According to PBE0@PBE, Hf1 O4 Si1 (#65) (6 GPa) has a calculated smallest direct gap of 4.477 eV.
At the optB88-vdW level, W2Se3Te (P3m1) shows a calculated smallest direct gap of 1.075 eV.